RPBE predicts that a near-interface Si dangling bond with three C neighbours in SiO2 on the polar 4H-SiC surfaces (0.8 Å into the 4H-SiC from interface 1, the Si face, (0001), of 4H-SiC against SiO2, total charge 0, reaction: Si-H → bare Si + H in a nearby bond) (remark: one path at one site in one model; the bonds that change differ from those named; the same calculation in HSE06 missed its lab check) has an energy of the final state relative to the neutral passivated site alone of 2 eV.